| crystal | space group | system | method | remark | top zone-centre optical mode [cm⁻¹] |
|---|---|---|---|---|---|
| InGa4AlN6 | P3 | - | PET-OMAD-S (machine-learned potential) | without LO-TO splitting | 708 |
| CoPtF6 | P-31c | - | DFT (PBEsol) | without LO-TO splitting | 563 |
| In4CdS3 | P2/c | - | PET-OMAD-S (machine-learned potential) | without LO-TO splitting | 200 |
| Ce2NiRh5B2 | I4/mmm | - | MACE-MPA-0 (machine-learned potential) | without LO-TO splitting | 552 |
| C10H16O5 | P1 | at 1 GPa | r2SCAN+D3(BJ) | without LO-TO splitting | 3484 |
| Pt6In8Si | R-3 | - | PET-MAD-S 1.6 (machine-learned potential) | without LO-TO splitting | 298 |
| Ce4Pt3GeIn2 | Amm2 | - | DFT (PBEsol) | without LO-TO splitting | 193 |
| Na2Zn2BiAs | P-4m2 | - | r2SCAN meta-GGA | without LO-TO splitting | 234 |
| La2Co2Ge | R-3m | - | MACE-MPA-0 (machine-learned potential) | without LO-TO splitting | 251 |
| Ge2STe | R3m | +1.5% biaxial strain in the (0001) plane | MACE-MPA-0 (machine-learned potential) | without LO-TO splitting | 195 |
| AgScSeTe | R3m | - | PET-OMat-S+D3(BJ) (machine-learned potential) | without LO-TO splitting | 220 |
| Fe7Co | R-3m | - | SevenNet-0 (machine-learned potential) | without LO-TO splitting | 225 |